{"compound": "monoclinic Ta₂WNbC₂", "space_group": "Pm", "method": "LAK", "electronic DOS in a window of about ±0.2 eV centered on the Fermi energy [states/eV per atom]": 0.361}
{"compound": "orthorhombic Ga₄NAs₃", "space_group": "Pmm2", "method": "HSE03", "electronic DOS in a window of about ±0.2 eV centered on the Fermi energy [states/eV per atom]": 0.015}
{"compound": "tetragonal Mg₄CuGa", "space_group": "I422", "method": "vdW-DF3-opt1", "electronic DOS in a window of about ±0.2 eV centered on the Fermi energy [states/eV per atom]": 0.378}
{"compound": "orthorhombic V₅In", "space_group": "Cmmm", "method": "LDA", "electronic DOS in a window of about ±0.2 eV centered on the Fermi energy [states/eV per atom]": 0.853}
{"compound": "AgTaS3", "space_group": "Cmcm", "method": "GGA-PBEsol", "electronic DOS in a window of about ±0.2 eV centered on the Fermi energy [states/eV per atom]": 0.050, "shear modulus (VRH average) [GPa]": 39.93, "Young's modulus E in the Hill approximation [GPa]": 105.3, "ν_VRH": 0.319, "longitudinal acoustic velocity (polycrystalline average) [km s⁻¹]": 4.588, "transverse sound velocity vt of the polycrystalline aggregate [km s⁻¹]": 2.365}
{"compound": "tetragonal CaRu₂SiGe", "space_group": "I4mm", "method": "r²SCAN", "electronic DOS in a window of about ±0.2 eV centered on the Fermi energy [states/eV per atom]": 0.350, "directionally averaged bare plasma frequency [eV]": 2.977, "ab-plane unscreened plasma frequency [eV]": 3.329, "Drude plasma energy ħω_p along the c axis [eV]": 2.102, "ρ0λ averaged over transport directions [10⁻¹⁶ Ω m²]": 24.55, "ab-plane ρ × λ [10⁻¹⁶ Ω m²]": 20.26}
{"compound": "tetragonal V₂WRh", "space_group": "P4/mmm", "system": "at the lattice parameters of Ti₂WRh", "method": "rSCAN", "electronic DOS in a window of about ±0.2 eV centered on the Fermi energy [states/eV per atom]": 1.198, "average vF [10⁵ m/s]": 2.179}
{"compound": "hexagonal Y₂In", "space_group": "P6₃/mmc", "method": "r²SCAN", "electronic DOS in a window of about ±0.2 eV centered on the Fermi energy [states/eV per atom]": 1.287}
{"compound": "CuZr2", "space_group": "C2/m", "system": "at 2.5 GPa", "method": "optPBE-vdW", "electronic DOS in a window of about ±0.2 eV centered on the Fermi energy [states/eV per atom]": 1.002}
{"compound": "orthorhombic Ir₅Tl", "space_group": "Cmmm", "method": "r²SCAN", "electronic DOS in a window of about ±0.2 eV centered on the Fermi energy [states/eV per atom]": 1.046}
{"compound": "hexagonal tungsten tetraboride (WB₄)", "space_group": "P6₃/mmc", "method": "GGA-PBEsol", "electronic DOS in a window of about ±0.2 eV centered on the Fermi energy [states/eV per atom]": 0.106}
{"compound": "AuCoTe2", "space_group": "P63/mmc", "method": "r2SCAN+rVV10", "remark": "doubtful", "electronic DOS in a window of about ±0.2 eV centered on the Fermi energy [states/eV per atom]": 0.406}